We ran rev-vdW-DF2 on the band of the symmetric Si-H stretch of SiH3 bonded to Si (one mode per cell) at the reacting site before the step Si2H5* → SiH* + SiH4(g) (at two bonded surface atoms (Si-Si2H5 and Si-H)) on Si(110) with adsorbed H covering the rest of the surface (simulation cell of 1.3 nm²) and found that its ν̃_harm is 2132 cm^-1. When Hf(Al)–Hᵢ in α-Al₂O₃ (charge 0, C3 symmetry, local vibrational mode: the highest of 2, mainly a stretch of Hf-H) is calculated with DFT (r2SCAN), the ν_harm is 2347 cm^-1 and the harmonic LVM frequency ω after D-for-H substitution at the defect is 1669 cm^-1. We ran rev-vdW-DF2 on the band of the bend of OH bonded to Si (the highest in wavenumber of 3 such; one mode per cell) at the reacting site before the step O-H* + Si(nPr)(OMe)3 → O-Si(nPr)(OMe)2* + MeOH on amorphous SiO₂ with a surface OH density of 4.1 nm⁻² (simulation cell of 1.5 nm²) (remark: such values missed their lab check in r2SCAN+rVV10; one small patch, and a learned potential made the glass) and found that its ν̃_harm is 1121 cm^-1. When the band of the antisymmetric deformation of CH3 bonded to Si (6 modes per cell) at the reacting site after the step O-H* + SiMe3Cl → O-SiMe3* + HCl on hydroxylated m-HfO₂(1̄11) surface (OH coverage: 2.3 nm⁻² terminal, 2.3 nm⁻² bridging) (simulation cell of 1.3 nm²) is calculated with rev-vdW-DF2 (remark: such values missed their lab check in r2SCAN+rVV10; the product may have lower forms), the mean harmonic wavenumber weighted by IR intensity is 1416 cm^-1.